Calculated properties

Crystal & Space group & Method & Mean electron mass [m_e] \\
\hline
Mg$_{2}$Ta$_{2}$O$_{7}$ & C2/m & PBEsol & 1.72 \\
MgHgCd$_{2}$Te$_{4}$ & R3m & r²SCAN & 0.07 \\